Simulation summary

| Formula | System | Functional | Remark | Result |
|---|---|---|---|---|
| bare Mo(110) | N atom (bonded to 2 H and C, and to Mo of the surface) of intact adsorbed tBuNH2, coverage 0.89 per nm² | r2SCAN ΔSCF on r2SCAN+rVV10 geometries | not checked against measurements | core-level N 1s binding-energy shift (relative to N bonded to 2 H and C in gaseous tBuNH2, after adding the adsorbate-free surface's work function) -0.16 eV; initial-state part of the N 1s shift (relative to N bonded to 2 H and C in gaseous tBuNH2, after adding the adsorbate-free surface's work function) 2.80 eV; final-state (screening) part of the N 1s shift (relative to N bonded to 2 H and C in gaseous tBuNH2, after adding the adsorbate-free surface's work function) -2.96 eV |
| Br/Ru(10$\bar{1}$0) with 13.1 Br atoms nm⁻² adsorbed on the originally clean surface | reaction Br(g) → Br(surface), 0.92 nm² cell | RPBE//r2SCAN+rVV10 | r2SCAN+rVV10 missed its lab check; a rebuilt layer, which a real surface needn't reach; its electronic state is in doubt; r2SCAN+rVV10's magnetism here may be an artefact | ΔE$_r$ averaged over coverage from 0 to this value -2.08 eV |
| amorphous Sn_1Zn_2O_x | - | DFT (r2SCAN) | a learned potential made the glass; this method missed its lab check | density 5.98 g/cm³ |
| amorphous gallium-zinc oxide (5:1 Ga:Zn) | O atom (bonded to 1 Ga and 2 Zn; 3.19 Å from the defect) at interstitial H (charge +1; as a hydroxyl; nearest metals Ga at 2.3 Å, Ga at 2.4 Å, Ga at 2.7 Å, Ga at 2.9 Å and Ga at 3.0 Å) | DFT (r2SCAN) | such values missed their lab check; a learned potential made the glass | ¹⁷O QCC (C_Q) 5.00 MHz; electric-field-gradient (EFG) asymmetry η 0.74 |